Simulation summary

stannite Cu2HgGeS4 in I-42m, Hg on Cu's site / hybrid DFT (HSE06) / transition level above valence band (+1/0): 1.08 eV / transition level below conduction band (+1/0): 0.00 eV
CdHgS2 in Pna21, sulfur self-interstitial / r2SCAN+rVV10 with HSE06 band edges / unpaired electrons (charge +2): 0.00 / unpaired electrons (charge +1): 1 / unpaired electrons (charge 0): 0.00
HgCu2GeSe2S2 in C2, promethium-on-mercury substitution, under the most favorable growth conditions for the defect / r2SCAN with HSE06 band edges / formation energy with Fermi level in mid gap: 1.21 eV
Cu9O20P4H2 (01-1) surface in P-1, top layer O, then Cu, from the bulk band edges / hybrid DFT (HSE06) / ionization energy: 7.53 eV
Nb5Te4 in I4/m, isolated Si solute atom / DFT (r2SCAN) (remark: it replaces Te) / heat of solution at saturation: 1.40 eV / change of volume: -5.4 Å³ per solute atom
Ni3Cs2S4 in P63/mmc, sulfur self-interstitial, under the most favorable growth conditions for the defect / r2SCAN+rVV10 with HSE06 band edges (remark: further charges may be stable) / formation energy with Fermi level in mid gap: 0.14 eV
TaHf4C5 (0001) surface in R-3m, top layer half a layer of Hf, then C, Hf, C, Hf, C and Hf / DFT (r2SCAN) / work function: 2.97 eV
In6WO12 in R-3, (0001) surface, ending in 3 O over 3 O and 3 In, from the bulk band edges / DFT (r2SCAN) / electron affinity: 4.62 eV
Ga2Ca3N4 in C2/c, antisite gallium on the nitrogen sublattice, Wyckoff site 8f, x = 0.12, y = 0.33, z = 0.02, optimal growth conditions for forming this defect / r2SCAN with HSE06 band edges (remark: further charges may be stable) / formation energy with Fermi level in mid gap: 4.45 eV
Al3O3N in R-3m, Al on N's site / hybrid DFT (HSE06) / transition level above valence band (+4/+2): 3.30 eV / transition level below conduction band (+4/+2): 2.55 eV / transition level above valence band (+2/+1): 4.09 eV / transition level below conduction band (+2/+1): 1.76 eV / transition level above valence band (+1/0): 4.37 eV / transition level below conduction band (+1/0): 1.48 eV
FeAsS in P21/c, (100) surface, ending in As over Fe / DFT (r2SCAN) / outer atoms move out from slab middle (As): -0.08 Å
Tl4S3 (110) surface in P21/c, top layer 3 Tl, then TlS2, from the bulk band edges / r2SCAN+rVV10 / electron affinity: 3.64 eV